formula	case	theory	remark	Bader atomic charge q(Rh) in the electronic ground state [e]	Bader atomic charge q(Rh) in the core-hole final state, hole charge counted [e]
adsorbate-free Rh (111) facet	surface Rh atom (bonded to 9 Rh, and to 2 C of the adsorbate; 0.2 Å above the adsorbate-free surface's top heavy atom; one of 2 alike) beside the adsorbed product of the step RuCp2 → Ru(C5H5)* + C5H5*, coverage 1.01 × 10¹⁴ cm⁻²	r²SCAN on r²SCAN+rVV10 geometries	the product may have lower forms	0.07	-0.06